First-principles data

gas-phase ion-pair formation e⁻ + Ru(C4H6) → Ru⁻ + 1,3-C4H6⁺ + e⁻, ligand: butadiene by r²SCAN-D4//ωB97X-D3(BJ) (remark: not checked against measurements; an atom's spin-orbit lowering may be too small) → thermochemical onset at 0 K 10.22 eV
thermal ALD of NbSi2 on Si-terminated NbSi2(10-12) from Nb(CH3O)5, then SiCl4, then H2, doses: 10 Pa for 2 s then 100 Pa for 10 s then 100 Pa for 10 s, with 5 s purges by a mean-field microkinetic model on rev-vdW-DF2 (worse than guessing on published processes) (remark: this model missed its lab check; growth from the precursor alone may be false; the model has no sink for the precursor's carbon, so any that stays limits growth; saturation is unsure, as dense layers rebuild the surface; no growth of NbSi2, with solid NbC favoured; that may be false, as this functional puts deposition too far uphill) → net Nb GPC at 100 °C 0.00 atoms/nm², net Si GPC at 100 °C 0.00 atoms/nm²
dimerized Si(100) (2×1) with a monolayer of F, one on each dimer atom, surface Si atom (bonded to F and 3 Si, and to N of the adsorbate; 1.3 Å below the adsorbate-free surface's top heavy atom) beside intact adsorbed HNMe2, coverage 0.85 per nm² by r²SCAN on r²SCAN+rVV10 geometries → initial-state Bader charge of Si (no core hole) 1.34 e, Q_Bader of Si (final state, incl. core-hole charge) 0.20 e
single gas-phase pair of neutral V and Y atoms, lowest electronic state found by scalar-relativistic r²SCAN → HOMO energy at 0.6 Å -5.05 eV, HOMO energy at 0.7 Å -4.51 eV, HOMO energy at 0.8 Å -5.56 eV, HOMO energy at 0.9 Å -5.45 eV, HOMO energy at 1 Å -4.31 eV, HOMO energy at 1.1 Å -3.82 eV
amorphous In-Ga-Zn oxide (In:Ga:Zn = 2:1:1), H atom (neighbours Ga at 1.56 Å (which has 3 O), Zn at 1.88 Å (3 O); nearest O at 2.67 and 2.69 Å; H at 2.16 Å) at an O vacancy holding two H (charge 0; as two H on metals; the missing O was bonded to 2 Ga and 1 Zn; nearest metals Ga at 1.9 Å, Zn at 1.9 Å, Ga at 2.2 Å, Ga at 2.8 Å and In at 3.6 Å) by HSE06 on r²SCAN geometries (remark: such values missed their lab check, which had only other elements; a learned potential made the glass; includes a lasting rearrangement of the glass) → ²H quadrupolar coupling constant (C_Q) 0.080 MHz, ηQ 0.29
hydroxylated m-ZrO2(-111) slab with 4.5 bridge-bonded OH per nm² of surface, surface Zr atom (bonded to 6 O, and to N of the adsorbate; 1.8 Å below the adsorbate-free surface's top heavy atom; one of 2 alike) beside reacted benzotriazole (split into C6H4N3 (on Zr) and H (on O)), coverage 0.75 per nm² by HSE06 ΔSCF on r²SCAN+rVV10 geometries (remark: its lab check passed, but had no case like this; other products may be lower; less sure for a transition metal in a compound) → XPS chemical shift of Zr 3d5/2 from the substrate component 0.03 eV
wet-etch step in which aqueous H2O2 breaks the Si-O bond of the SiO2 cluster model Si(OH)F2-OSiH3 while keeping its own O-O bond, 3 further explicit waters, etchant at 1 mol/L, associative path by PBE0-D3(BJ)/SMD//B3LYP-D4 (remark: this method missed its lab check) → Gibbs free energy of the product complex relative to the separated reactants at 25 °C 48.1 kJ mol⁻¹
180° domain boundary on (10-10) in wurtzite Al0.926Mg0.037Ti0.037N, the zigzag inversion boundary IDB*, one random arrangement of 216 sites by PBEsol on r²SCAN+rVV10 geometries (remark: not checked against measurements) → γDW 228 mJ/m², mean barrier for sideways motion of the flat domain wall by one step 442 mJ/m²
α-quartz silicon dioxide, complex formed by a gallium substitutional on silicon and a phosphorus substitutional on silicon, charge 0, C1 symmetry, atom: the defect's P, with 4 O as neighbours by RPBE at r²SCAN's lattice → Einstein wavenumber ν̃_E in the stiffest direction with the remaining atoms held fixed 801 cm^-1
gas-phase reaction W(NMe2)6 + NH3 → W(NH2)(NMe2)5 + HNMe2 by ωB97M(2)//PBE0-D3(BJ) (remark: not checked against measurements; the barrier from the reactants' complex may be much higher) → single-step enthalpy barrier at 298 K from separated reactants 250.3 kJ mol⁻¹
W(110) (clean surface), C atom (bonded to H and 2 C, and to 3 W of the surface) of intact adsorbed Ru(EtCp)2, coverage 0.88 per nm² by PBEsol ΔSCF on r²SCAN+rVV10 geometries (remark: not checked against measurements; partly dissociated, with a bond stretched by over 18%) → C 1s binding energy shift relative to C bonded to H, 2 C and Ru in gas-phase Ru(EtCp)2 (1.43, 1.43 and 2.18 Å from its heavy neighbors), with the adsorbate-free surface's work function added -0.23 eV
gas-phase dissociative ionization e⁻ + Hdmae → CH2NMe2 + CH2OH⁺ + 2 e⁻, parent molecule: 2-dimethylaminoethanol by B2GP-PLYP-D3(BJ)//ωB97X-D3(BJ) (remark: this method's mean absolute error is over its lab check's limit) → thermochemical onset at 0 K 10.77 eV